(100) cleavage through a layer of interstitial H in iridium (Ir) [Fm-3m] (27.08 H per nm² or 2 per primitive cell of the plane, neutral cell, cut between atomic planes 1.92 Å apart) was studied in r2SCAN+rVV10 on r2SCAN geometries (remark: the guests by themselves already part the crystal), where its segregation energy per H atom from the bulk to the relaxed fracture surface (negative for an embrittler) equals -1.55 eV and its relative change in relaxed W<sub>sep</sub> vs. the pure crystal equals -92.8 %.